| Compound | Case | Method | Remark | Bader charge of the reacting Si atom at the transition state [e] | Bader charge of the reacting O atom at the transition state [e] | Bader charge of the reacting Cl atom at the transition state [e] | Bader charge of the reacting H atom at the transition state [e] |
|---|---|---|---|---|---|---|---|
| (101) face of α-cristobalite SiO₂ carrying 4.9 OCH₃ per nm² | etch step (*O)3Si(OCH3) + HCl(g) → (*O)2SiCl(OCH3) + *OH (HCl breaking the Si-O back bond), cell area 1.63 nm² | r2SCAN+rVV10 | charges from the smooth valence density | 3.16 | -1.52 | -0.75 | 0.69 |